- ordered Hf0.5Zr0.5O2 (space group Pc, monoclinic), magnesium substituting for hafnium complexed with an oxygen-site vacancy (MgHf–VO), 2Hf+1Zr-coordinated O site (mean 2.11 Å), net spin polarization 0 μB in the +2 charge state and 1 μB in the +1 charge state: HSE06 (remark: one charge is never the lowest (negative U)) transition level above valence band (+2/+1) 1.32 eV, transition level below conduction band (+2/+1) 4.30 eV
- gaseous Mg(iPr)2, name: diisopropylmagnesium: binary-encounter-Bethe (BEB) theory on Hartree-Fock orbitals with an ωB97M-V threshold (remark: this method missed its lab check) peak total electron-impact ionization cross section 20.2 Å²
- (0001) surface of β-Si3N4 covered with OH (6.0 nm⁻²) and NH (6.0 nm⁻²), reaction O-H* + WF6 → O-WF5* + HF (first ligand exchange), simulation cell of area 1.50 nm²: r2SCAN+rVV10 (remark: includes a rearrangement of the surface; other bonds change too) zero-point correction to the adsorption energy before reaction 0.06 eV
- Ge atom dissolved interstitially in amorphous Ru80P20, starting positions at the largest voids, after relaxation, mean over sites: RPBE on r2SCAN geometries (remark: not checked against measurements; a learned potential made the glass; other atoms move most in some hops) solution energy at the easiest hop's saddle (against bulk Ge) 1.23 eV